Computed values

## Co1 Mn1 Zn2 (I4/mmm), (1 0 0) facet, 3.6-Å-thick slab
SOGGA results
magnetic moment: 1.25 μB/atom

## Ba1 F6 Mo1, film with its surfaces parallel to the (11-20) planes, thickness ≈ 11 Å, indices referred to the ordered cell, H substituted for the outermost F
HSE results
magnetic moment: 0.25 μB/atom

## Fe3 Pt1 (I4/mmm)
HISS results
remark: doubtful: the run may have ended in a false, metastable or unconverged electronic or spin state
magnetic moment: 2.46 μB/atom
experiment: Fe3 Pt1 (Cu3Au (L1_2) type, ordered, Pm-3m): saturation moment per atom = 2.2 μB (extrapolated to 0 K, magnetization)

## Co5 Ti1 (Cmmm)
WC results
magnetic moment: 0.92 μB/atom

## Cr1 F6 La1 (Fm-3m)
r²SCAN+rVV10 results
magnetic moment: 0.38 μB/atom

## Co5 Ir1 Ti1 V5 (Cm)
HSE results
magnetic moment: 0.92 μB/atom

## Cr1 Pd4 (I4/m), (0 0 1) facet, 7.7-Å-thick slab
HSEsol results
remark: not the ground state
magnetic moment: 0.73 μB/atom

## Fe3 La2 (P-3m1), (10-10) facet, 7.0-Å-thick slab
HSE results
magnetic moment: 1.20 μB/atom

## Te8 V1 Zr3 (R-3m)
r²SCAN results
remark: doubtful: the cells may be in different spin or electronic states, so their differences needn't come from the stated change
magnetic moment: 0.14 μB/atom

## Ti2ZrMoTe8 (P2/m)
HISS results
remark: not the ground state
magnetic moment: 0.23 μB/atom

## Cs2KCrBr6 (Fm-3m)
HSE12 results
magnetic moment: 0.30 μB/atom

## Co1 Rh1 (I4_1/amd), (1 0 1) facet, 13.0-Å-thick slab
GGA-PBEsol results
magnetic moment: 1.00 μB/atom